DFT results

At the LDA (VWN) level, the (101) surface of Mg3AuAg2 (space group P4/mmm) (9.3 Å film) shows a DOS near E$_{F}$ (about ±0.2 eV) of 0.360 states/eV per atom.
At the MGGAC level, Sc3Ru2Au (space group P4/mmm) shows a DOS near E$_{F}$ (about ±0.2 eV) of 0.376 states/eV per atom.
At the HSE06 level, tetragonal Mg-Sc-Ni compound MgSc$_{2}$Ni (space group P4/mmm, #123) shows a DOS near E$_{F}$ (about ±0.2 eV) of 0.550 states/eV per atom and an avg. Fermi velocity v$_{F}$ of 4.656 10⁵ m/s.
At the HSE06 level, a (001) film of Ca2PtAs2 (about 10 Å thick (on the ordered crystal's own axes)) shows a DOS near E$_{F}$ (about ±0.2 eV) of 0.419 states/eV per atom.
According to vdW-DF3-opt1, a (11$\bar{2}$0)-oriented surface of Zr$_{2}$PbC MAX phase (thickness t = 8.4 Å) has a DOS near E$_{F}$ (about ±0.2 eV) of 0.535 states/eV per atom.
At the optB86b-vdW level, a (100) slab of Mg-Pt-In compound MgPt$_{2}$In (~8 Å thick ({110} of the parent tetragonal lattice)) (remark: doubtful) shows a DOS near E$_{F}$ (about ±0.2 eV) of 0.442 states/eV per atom.
At the PBEsol level, a (10$\bar{1}$0)-oriented surface of hexagonal Ti$_{3}$Nb$_{3}$GeSi$_{2}$ (space group P$\bar{6}$2m, #189) (thickness t = 17.7 Å) shows a DOS near E$_{F}$ (about ±0.2 eV) of 0.725 states/eV per atom.
According to r2SCAN, orthorhombic Cr-Ir compound CrIr$_{5}$ (space group Cmmm, #65) has a DOS near E$_{F}$ (about ±0.2 eV) of 0.696 states/eV per atom, a DOS spin polarization near E$_{F}$ of 25.45 % and a highest spin magnetic moment among all atomic sites of 2.204 μ_B.
According to HISS, a (110)-oriented surface of monoclinic TaTe$_{2}$Br$_{2}$ (space group C2/m, #12) (thickness t = 11.1 Å) has a DOS near E$_{F}$ (about ±0.2 eV) of 0.310 states/eV per atom.
According to HSE06, a (110)-oriented surface of tetragonal Pt-Ni-Ag compound Pt$_{4}$NiAg (space group P4/mmm, #123) (thickness t = 3.9 Å) has a DOS near E$_{F}$ (about ±0.2 eV) of 0.425 states/eV per atom, a DOS spin polarization near E$_{F}$ of 5.44 % and a highest spin magnetic moment among all atomic sites of 1.472 μ_B.
According to PBEsol, a (11$\bar{2}$0)-oriented surface of rhombohedral Bi$_{2}$SbTe (space group R$\bar{3}$m, #166) (thickness t = 9.2 Å) (remark: doubtful) has a DOS near E$_{F}$ (about ±0.2 eV) of 0.457 states/eV per atom.
According to HSE06, a (101)-oriented surface of tetragonal V-Mo-Rh compound V$_{5}$Mo$_{4}$Rh (space group P4/mmm, #123) (thickness t = 11.9 Å) has a DOS near E$_{F}$ (about ±0.2 eV) of 0.652 states/eV per atom.
At the r2SCAN+rVV10 level, tetragonal Co-Ag-Al compound Co$_{4}$AgAl$_{5}$ (space group P4/mmm, #123) shows a DOS near E$_{F}$ (about ±0.2 eV) of 0.445 states/eV per atom.
At the PBEsol level, a (10$\bar{1}$1)-oriented surface of rhombohedral Co-Cu-Sn compound Co$_{2}$CuSn$_{4}$ (space group R$\bar{3}$m, #166) (thickness t = 10.5 Å) shows a DOS near E$_{F}$ (about ±0.2 eV) of 0.840 states/eV per atom.
At the r2SCAN level, Pt2Pd7 (space group P-31m) shows a DOS near E$_{F}$ (about ±0.2 eV) of 1.987 states/eV per atom.
According to HSE06, the (110) surface of YNb2Ru3 (space group P4/mmm) (8.9 Å film) has a DOS near E$_{F}$ (about ±0.2 eV) of 0.537 states/eV per atom.